First-principles data

| compound | space group | system | functional | remark | W-rich equilibrium activation enthalpy of diffusion via V_W, with its most stable site as the zero of energy [eV] | C-rich equilibrium activation enthalpy of diffusion via V_W, with its most stable site as the zero of energy [eV] |
|---|---|---|---|---|---|---|
| WC (tungsten carbide) | No. 187 | Fe dissolved, chemical potentials bounded by the elemental phases or spontaneous vacancy formation, competing compounds not considered | r2SCAN | this method missed its lab check | 9.79 | 9.32 |